Computed values

r2SCAN+rVV10 predicts that monoclinic P21/c ZrO2 (clamped to the polar phase's (111) plane at +1% biaxial strain, in its own lowest orientation) has an average volume per cation of 33.49 Å3 and a mean biaxial stress (tension positive) of -4.8 GPa.
r2SCAN+rVV10 gives monoclinic (P21/c) HfO2 with N on 3.12% of the anion sites and compensating vacancies on 1.56% of the O sites (clamped to the polar phase's (111) plane at +2% biaxial strain, in its own lowest orientation, Hf32O61N2 cell) an average volume per cation of 33.28 Å3 and a mean biaxial stress (tension positive) of -3.0 GPa.
r2SCAN+rVV10 predicts that the polar Pca2₁ phase of Hf0.5Zr0.5O2 with 3.12 cat.% Al and 3.12 cat.% Ta (stress-free, one quasi-random Hf15Zr15AlTaO64 cell, lowest unconstrained path found for polarization reversal in 32 formula units) has a VTS per cation of 33.34 Å3 and a calculated band gap (at the transition state) of 4.46 eV.
r2SCAN+rVV10 predicts that the polar Pca2₁ phase of ZrO2 with 6.25 cat.% Sc and compensating vacancies on 1.56% of O sites ((001) film at -3% biaxial strain, one quasi-random Zr30Sc2O63 cell) has an average volume per cation of 32.56 Å3, an average anion off-centering along the polar direction, relative to the fluorite sites of 0.294 Å and a mean biaxial stress (tension positive) of -14.7 GPa.
r2SCAN+rVV10 predicts that La-doped wurtzite Al0.67Sc0.33N with La on 8.33% of cation sites ((0001) film at -1% biaxial strain, one quasi-random Al28Sc16La4N48 cell, uniform polarization reversal through the layered hexagonal structure) has a VTS per cation of 22.25 Å3, a c/a at the transition state of 1.435 and a calculated band gap (at the transition state) of 1.53 eV.
r2SCAN+rVV10 gives the polar Pca2₁ phase of ZrO2 with 6.25 cat.% In and 6.25 cat.% Nb (stress-free, one quasi-random Zr28In2Nb2O64 cell) an average volume per cation of 33.81 Å3 and an average anion off-centering along the polar direction, relative to the fluorite sites of 0.286 Å.
r2SCAN+rVV10 gives Mg-doped zincblende GaN (6.25% cation substitution) with charge-compensating vacancies on 2.08% of the N sites (stress-free, one quasi-random Ga45Mg3N47 cell) an average volume per cation of 22.95 Å3.
r2SCAN+rVV10 gives the polar Pca2₁ phase of ZrO2 with 6.25 cat.% Y and compensating vacancies on 1.56% of O sites ((001) film at -1% biaxial strain, one quasi-random Zr30Y2O63 cell) an average volume per cation of 33.80 Å3, an average anion off-centering along the polar direction, relative to the fluorite sites of 0.276 Å and a mean biaxial stress (tension positive) of -4.5 GPa.
r2SCAN+rVV10 gives wurtzite AlN with Y on 25% of the cation sites, with the dopants filling whole columns along c (stress-free, Al36Y12N48 cell) an average volume per cation of 23.84 Å3, a unit-cell c/a ratio of 1.556 and a mean u parameter of 0.3903.
r2SCAN+rVV10 gives P42/nmc tetragonal HfO2, Sc on 6.25% of cation sites, compensating O vacancies on 1.56% of O sites (clamped to the polar phase's (111) plane at +3% biaxial strain, in its own lowest orientation, one quasi-random Hf30Sc2O63 cell) (remark: the tetragonal cell is distorted, and is tetragonal only on average) an average volume per cation of 33.81 Å3 and a mean biaxial stress (tension positive) of 3.5 GPa.
r2SCAN+rVV10 predicts that the polar Pca2₁ phase of ZrO2 with 3.12 cat.% Lu and 3.12 cat.% Ta (stress-free, one quasi-random Zr30LuTaO64 cell) has an average volume per cation of 33.89 Å3 and an average anion off-centering along the polar direction, relative to the fluorite sites of 0.288 Å.
r2SCAN+rVV10 predicts that polar orthorhombic (Pca21) HfO2 with 6.25% Si on the cation sites, the dopants filling adjacent cation planes in turn, normal to the b axis (stress-free, Hf30Si2O64 cell, uniform polarization reversal with the polar and spacer layers swapping roles) has a VTS per cation of 33.09 Å3 and a calculated band gap (at the transition state) of 5.02 eV.
r2SCAN+rVV10 predicts that La–Sc co-doped polar o-phase Hf0.5Zr0.5O2 (Pca2_1) with La on 6.25% and Sc on 6.25% of cation sites, compensated by vacancies on 3.12% of O sites (stress-free, one quasi-random Hf14Zr14La2Sc2O62 cell) (remark: the polar phase is strongly distorted) has an average volume per cation of 34.10 Å3 and an average anion off-centering along the polar direction, relative to the fluorite sites of 0.197 Å.
r2SCAN+rVV10 predicts that the polar Pca2₁ phase of HfO2 with 3.12 cat.% Mg and compensating vacancies on 1.56% of O sites ((001) film at +1% biaxial strain, one quasi-random Hf31MgO63 cell, lowest unconstrained path found for polarization reversal in 32 formula units) has a VTS per cation of 33.59 Å3 and a calculated band gap (at the transition state) of 4.57 eV.
r2SCAN+rVV10 predicts that P42/nmc tetragonal Hf0.5Zr0.5O2, Ga on 6.25% of cation sites, compensating O vacancies on 1.56% of O sites (clamped to the polar phase's (111) plane at -1% biaxial strain, in its own lowest orientation, one quasi-random Hf15Zr15Ga2O63 cell) (remark: the tetragonal cell is distorted, and is tetragonal only on average) has an average volume per cation of 33.18 Å3 and a mean biaxial stress (tension positive) of 0.0 GPa.
r2SCAN+rVV10 gives gallium and tantalum co-doped Hf0.5Zr0.5O2, antipolar orthorhombic phase (Pbca), at 12.5% and 12.5% of cation sites, respectively (stress-free, one quasi-random Hf12Zr12Ga4Ta4O64 cell) an average volume per cation of 32.32 Å3.
r2SCAN+rVV10 gives Gd-doped wurtzite AlN with Gd on 8.33% of cation sites ((0001) film at -1% biaxial strain, one quasi-random Al44Gd4N48 cell, lowest unconstrained path found for polarization reversal in 48 formula units) (remark: 4f levels left out) a VTS per cation of 22.10 Å3, a c/a at the transition state of 1.654 and a calculated band gap (at the transition state) of 3.70 eV.
r2SCAN+rVV10 gives polar orthorhombic (Pca21) HfO2 with uncompensated vacancies on 1.56% of the O sites ((111) film at +2% biaxial strain, Hf32O63 cell, uniform polarization reversal through the tetragonal structure) a VTS per cation of 33.59 Å3 and a calculated band gap (at the transition state) of 2.02 eV.
r2SCAN+rVV10 predicts that wurtzite AlN with La on 8.33% of the cation sites, with the dopants filling whole columns along c (stress-free, Al44La4N48 cell) has an average volume per cation of 22.17 Å3, a unit-cell c/a ratio of 1.610 and a mean u parameter of 0.3802.
r2SCAN+rVV10 gives layered hexagonal (held flat) GaN with B on 8.33% of the cation sites (clamped to the wurtzite phase's (0001) plane at -3% biaxial strain, one quasi-random Ga44B4N48 cell) an average volume per cation of 23.78 Å3, a unit-cell c/a ratio of 1.972 and a mean biaxial stress (tension positive) of -15.1 GPa.
r2SCAN+rVV10 gives wz-AlN with Hf and compensating vacancies on 6.25% and 2.08% of the cation lattice sites, respectively ((0001) film at +1% biaxial strain, one quasi-random Al44Hf3N48 cell) an average volume per cation of 21.58 Å3, a unit-cell c/a ratio of 1.565, a mean u parameter of 0.3886 and a mean biaxial stress (tension positive) of 4.2 GPa.
r2SCAN+rVV10 predicts that P42/nmc tetragonal Hf0.5Zr0.5O2, Zn on 6.25% of cation sites, compensating O vacancies on 3.12% of O sites (stress-free, one quasi-random Hf15Zr15Zn2O62 cell) has an average volume per cation of 33.11 Å3.
r2SCAN+rVV10 gives B-doped wurtzite AlN with B on 4.17% of cation sites ((0001) film at +2% biaxial strain, one quasi-random Al46B2N48 cell) an average volume per cation of 20.89 Å3, a unit-cell c/a ratio of 1.553, a mean u parameter of 0.3868 and a mean biaxial stress (tension positive) of 9.0 GPa.
r2SCAN+rVV10 predicts that wurtzite AlN with B on 25% of the cation sites, with the dopants confined to every second basal plane (stress-free, Al36B12N48 cell, uniform polarization reversal through the layered hexagonal structure) has a VTS per cation of 18.52 Å3, a c/a at the transition state of 1.304 and a calculated band gap (at the transition state) of 2.97 eV.
r2SCAN+rVV10 gives Al0.83Sc0.17N with 12.5% cation-site La doping in the layered-hexagonal (h-BN-type) phase, layers held planar (stress-free, one quasi-random Al34Sc8La6N48 cell) an average volume per cation of 23.27 Å3 and a unit-cell c/a ratio of 1.242.
r2SCAN+rVV10 predicts that wurtzite AlN with Er on 41.7% of the cation sites (stress-free, one quasi-random Al28Er20N48 cell) has an average volume per cation of 25.90 Å3, a unit-cell c/a ratio of 1.528 and a mean u parameter of 0.3952.
r2SCAN+rVV10 predicts that the polar Pca2₁ phase of HfO2 with 6.25 cat.% Y and compensating vacancies on 1.56% of O sites ((001) film at -1% biaxial strain, one quasi-random Hf30Y2O63 cell) has an average volume per cation of 33.03 Å3, an average anion off-centering along the polar direction, relative to the fluorite sites of 0.278 Å and a mean biaxial stress (tension positive) of -4.8 GPa.
r2SCAN+rVV10 gives wz-ZnO:Na,In with 4.17% Na and 4.17% In as percentages of all cation sites (stress-free, one quasi-random Zn44Na2In2O48 cell) an average volume per cation of 23.91 Å3, a unit-cell c/a ratio of 1.603 and a mean u parameter of 0.3815.
r2SCAN+rVV10 predicts that NaCl-type AlN with Sc substituting 33.3% of the cations (stress-free, one quasi-random Al32Sc16N48 cell) has an average volume per cation of 18.68 Å3.
r2SCAN+rVV10 gives Ti-alloyed polar Pca2₁ ZrO2 with Ti on 6.25% of cation sites ((111) film at 0% biaxial strain, one quasi-random Zr30Ti2O64 cell) an average volume per cation of 33.59 Å3, an average anion off-centering along the polar direction, relative to the fluorite sites of 0.281 Å and a mean biaxial stress (tension positive) of -0.3 GPa.
r2SCAN+rVV10 predicts that P42/nmc tetragonal HfO2, Ca on 3.12% of cation sites, compensating O vacancies on 1.56% of O sites (clamped to the polar phase's (111) plane at +1% biaxial strain, in its own lowest orientation, one quasi-random Hf31CaO63 cell) (remark: the tetragonal cell is distorted, and is tetragonal only on average) has an average volume per cation of 33.29 Å3 and a mean biaxial stress (tension positive) of 0.0 GPa.
r2SCAN+rVV10 predicts that Y-doped wurtzite Al0.75Sc0.25N with Y on 16.7% of cation sites ((0001) film at +3% biaxial strain, one quasi-random Al28Sc12Y8N48 cell) has an average volume per cation of 25.01 Å3, a unit-cell c/a ratio of 1.404, a mean u parameter of 0.4207 and a mean biaxial stress (tension positive) of 6.4 GPa.